DFT results

Q: What does SevenNet-0 (machine-learned potential) give for Y3PBi2 [P-3m1] (remark: without LO-TO splitting)?
A: The ω_max(Γ) is 263 cm^-1.

Task: estimate the rVV10 result for C4H8N10O8 [P-1] (remark: without LO-TO splitting).
Answer: ω_max(Γ) 3344 cm^-1

Q: What does PBEsol give for Ti8Ni3Ag [P4/mmm] (remark: without LO-TO splitting)?
A: The ω_max(Γ) is 324 cm^-1.

Q: What does PBEsol give for Na2YBiO4 [P2/m] (remark: without LO-TO splitting)?
A: The ω_max(Γ) is 469 cm^-1.

Task: estimate the PBEsol result for In4AlN3Sb2 [Imm2] (remark: without LO-TO splitting).
Answer: ω_max(Γ) 633 cm^-1

Task: estimate the HSE06 result for GdBi2O4Cl [P4/mmm] (remark: without LO-TO splitting).
Answer: ω_max(Γ) 550 cm^-1

Q: What does PBEsol give for Ba2SbBr [R-3m] (remark: without LO-TO splitting)?
A: The ω_max(Γ) is 112 cm^-1.

Task: estimate the PET-MAD-S 1.6+D3(BJ) (machine-learned potential) result for C6Br4S4 [P2_1/c] (remark: without LO-TO splitting).
Answer: ω_max(Γ) 1502 cm^-1

Task: estimate the EAM (force field) result for Ti3Co4Al [P4/mmm] (remark: without LO-TO splitting).
Answer: ω_max(Γ) 315 cm^-1

Task: estimate the PET-MAD-S 1.6 (machine-learned potential) result for SrTa2Sb2O11 [Cm] (remark: without LO-TO splitting).
Answer: ω_max(Γ) 973 cm^-1

Q: What does r2SCAN give for Pb4SSe2Te [P4/mmm] (remark: without LO-TO splitting)?
A: The ω_max(Γ) is 179 cm^-1.

Q: What does PBEsol give for Ir7Zn [Fm-3m] (remark: without LO-TO splitting)?
A: The ω_max(Γ) is 217 cm^-1.

Task: estimate the PBEsol result for a 2D slab of SnTiS2Se2 (remark: without LO-TO splitting).
Answer: ω_max(Γ) 343 cm^-1

Q: What does MACE-MPA-0 (machine-learned potential) give for Ba4PBiO [I4mm] (remark: without LO-TO splitting)?
A: The ω_max(Γ) is 269 cm^-1.

Task: estimate the PBEsol result for Na3PuO4 [Fmmm] (remark: without LO-TO splitting).
Answer: ω_max(Γ) 598 cm^-1

Q: What does MACE-MPA-0 (machine-learned potential) give for Ni7GeAs2 [I4/mmm] (remark: without LO-TO splitting)?
A: The ω_max(Γ) is 269 cm^-1.